Simulation summary

4H-SiC in P6$_{3}$mc, Al substitutional on C, 4H polytype, off-site Al_C(h) resembling Al_i next to V_C, charge state +4, 1 unpaired electron
functional: GGA-PBEsol
remark: rough, as its electronic state depends on the k-points; sensitive to a small gap between the defect's levels
k$_{stretch}$(Al–C) for the 3 nearest C neighbouring Al or its starting site: 7.4 eV/Å²
k$_{stretch}$(Al–Si) for the Si closest to Al among those adjacent to it or to its initial site: 9.5 eV/Å²
Al–Si stretching force constant for the 2nd to 3rd nearest Si atoms among the neighbors of Al and of its initial site: 8.7 eV/Å²
radial force constant for the 4th shortest Al–Si contact (counting Si atoms neighbouring Al or its unrelaxed site): 0.4 eV/Å²